First-principles data

When the gas-phase ion-pair formation e⁻ + HfCpMe2 → HfCpMe⁺ + CH3⁻ + e⁻ is calculated with ωB97M-V//ωB97X-D3(BJ) (remark: not checked against measurements), the thermochemical reaction threshold ΔE(0 K) is 9.13 eV.
We ran r2SCAN+rVV10//rev-vdW-DF2 on the reaction Si3H8* + Br* → SiH3SiH2SiH2* + HBr* on Si-terminated tetragonal MoSi2(112) (remark: the same calculation in rev-vdW-DF2 missed its lab check) and found that its ΔE‡ from the separately adsorbed reactants is 1.30 eV.
When the short-circuited Mo(110)/Pca2_1-Hf0.5Zr0.5O2(001)/Mo(110) heterostructure (8 cation planes thick, ordered alloy, bcc Mo strained to fit the film, abrupt single-domain model, polarization counted from cubic fluorite, with 1/2 F added for each outermost cation at its top interface, polarized toward the top interface, at the interface that the polarization points away from) is calculated with r2SCAN+rVV10 (remark: not checked against measurements), the height of the first electrode layer above the film's outermost cations is 2.79 angstrom, the Δz_buckling (first electrode layer) is 0.27 angstrom, the σ_Bader (electrode half next to the interface) is 3.11 e/nm², the average Bader charge of the film's outermost O atoms is -1.24 e and the maximum protrusion of film oxygen beyond the film's outermost cations is 1.48 angstrom.
We ran r2SCAN on r2SCAN+rVV10 geometries on a surface Si atom (bonded to 3 Si, and to C of the adsorbate; level with the adsorbate-free surface's top heavy atom) beside reacted C2H4 (turned into C2H5 (with H from the slab, on Si)) on silicon (100) surface in the 2×1 reconstruction with one hydrogen atom bonded to each dimer atom (adsorption density 0.85 nm⁻²) (remark: other products may be lower) and found that its Q_Bader of Si (ground state) is 0.81 e and its Bader charge on Si in the core-hole state, including the charge of the hole is -0.70 e.